Computed values

| Compound | Space group | Method | Valence spin splitting [meV] | Valence spin splitting coefficient α [eV Å] | Conduction spin splitting [meV] | Conduction spin splitting coefficient α [eV Å] |
|---|---|---|---|---|---|---|
| Fr2SeF6 | P-3m1 | r2SCAN+SOC | 0.00 | 0.00 | 0.00 | 0.00 |